First-principles data

Crystal	Space group	System	Method	Remark	Isotropic ⁶⁹Ga hyperfine coupling a [MHz]	Axial ⁶⁹Ga hyperfine coupling b (A∥ = a + 2b) [MHz]
wurtzite GaN	P63mc	B on Ga's site next to Mn on Ga's site, charge 0, spin 2, about C1 symmetry, nucleus: Ga with 4 N at 1.92 to 1.95 Å, 3.2 Å from the atom with the most spin	r2SCAN on HSE06 geometries	the isotropic part lacks core polarization; in a test radical the isotropic part was over 25% off the all-electron value	15.0	0.95